Crystal	Symmetry	System	Functional	Remark	Result
GeMg₂O₆Ti	R3, no. 146	-	vdW-DF-cx	-	hole effective mass mh* harmonically averaged over directions 1.610 m_e
NaInRe₂O₈ (sodium indium rhenium oxide)	I4̄, no. 82	-	SevenNet-l3i5 (machine-learned potential)	without LO-TO splitting	highest phonon wavenumber at q = 0 (without LO–TO splitting) 931 cm⁻¹
GaSb3SeTe5	Imm2	+1% uniaxial strain along [010]	DFT-PBEsol	doubtful	N(E) within ~0.2 eV of EF 0.470 states/eV per atom
ordered Cd₀.₂₅Hg₀.₂₅Zn₀.₅Se	P3m1, no. 156	P3m1 order with 30% unlike pairs	DFT-PBEsol	-	volume 25 Å3/atom